a-TiO2 (4.1 OH/nm²), reaction O-H* + hexyne → O-(hexyne·H)* (hexyne = 3-hexyne), lateral cell area: 1.46 nm²
functional: r²SCAN+rVV10
remark: not checked against measurements; one patch of a glass that a learned potential made
adsorbed-product state energy with respect to the isolated reactants: -1.28 eV

elementary step CH2OH* + * → HCHO* + H* on Mo3Si(110) with Si termination
functional: rev-vdW-DF2
remark: not checked against measurements
ΔrE for separately adsorbed species: 0.08 eV

step from cyclo[C(CHCH3)CHCHCHCH]* and O* (initial state) to cyclo[C(CHCH2)CHCHCHCH]* and OH* (final state) on the Ir(111) facet
functional: rev-vdW-DF2
remark: not checked against measurements
ΔrE for separately adsorbed species: 0.15 eV

otherwise H-covered 4H-SiC(0001) with bilayer steps, reaction CH3* + H* → CH2* + H2(g) (elimination from an adsorbed fragment; the group's H leaves with the other site's H, and its C atom bonds to that site) at an atom of a step's edge and a top atom bonded to it (C-CH3 and Si-H), 2.62 nm² cell
functional: r²SCAN+rVV10
remark: not checked against measurements
net reaction energy to the desorbed, separated products: 2.35 eV
energy of reaction to the adsorbed products (desorption not included): 2.32 eV
desorption energy of the gaseous product: 0.03 eV

reaction cyclo[C(C(C)(CH))CHCHCCHCH]* → CHCHC(C(C)(CH))CHCHC* on Ru(10-11)
functional: RPBE//rev-vdW-DF2
remark: not checked against measurements
ΔrE for separately adsorbed species: -0.32 eV

decomposition of surface-bound BHCl to surface-bound BCl and hydrogen adatom on Co(0001)
functional: r²SCAN+rVV10//rev-vdW-DF2
remark: not checked against measurements
ΔrE for separately adsorbed species: -0.21 eV

a-Si3N4 slab terminated by NH2 (4.3 nm⁻²) and NH (4.3 nm⁻²), reaction N-H* + PCl3 → N-PCl2* + HCl, lateral cell area: 1.16 nm²
functional: r²SCAN+rVV10
remark: not checked against measurements; its edge-sharing tetrahedra may be unusually reactive; one patch of a glass that a learned potential made; the slab has a lower form
reaction energy from the separated reactants to the separated products: -0.70 eV

CH3N(CH)CH2* + O* → CH3N(CH)CH* + OH* step on the (110) surface of Mo
functional: r²SCAN+rVV10//rev-vdW-DF2
remark: not checked against measurements
ΔrE for separately adsorbed species: 0.76 eV

hydroxylated rutile SnO2(110), with 4.7 terminal OH and 4.7 bridging OH per nm², reaction O-Sn(NMe2)3* → O-SnH(NMe2)2* + MeN=CH2 (β-hydride elimination; following O-H* + Sn(NMe2)4 → O-Sn(NMe2)3* + HNMe2; the grafted Sn is bonded to one O and one OH of the surface), 1.29 nm² cell
functional: r²SCAN+rVV10
remark: not checked against measurements; sensitive to the slab's thickness
E_rxn to the isolated products, best site sampled: 1.29 eV

dissociation of adsorbed Al(CH3)ClF into adsorbed AlClF and CH3 on the Al-terminated Al3Ti(110) surface
functional: optB88-vdW//rev-vdW-DF2
remark: this method puts whole depositions too far uphill
ΔrE for separately adsorbed species: 0.44 eV

the reaction RhO(CH2CHCHCH2)* → RhO* + CH2CHCHCH2* on Rh(211)
functional: optB88-vdW//rev-vdW-DF2
remark: this method puts whole depositions too far uphill
ΔrE for separately adsorbed species: -0.48 eV

pristine W(110), reaction Hf(MeCp)2Me(OMe) → C14H19HfO* + H* (by C-H scission; Hf(MeCp)2Me(OMe) = methoxo(methyl)bis(methylcyclopentadienyl)hafnium) at a full inhibitor layer of pyridine (bound by pyridine → C5H4N* + ½ H2; 4.7 per nm²), less one molecule per cell,, lateral cell area: 1.48 nm²
functional: r²SCAN+rVV10
remark: not checked against measurements; a product has no bond to the surface, and might desorb; the reference layer relaxed to a lower form
adsorbed-product state energy with respect to the isolated reactants: -0.04 eV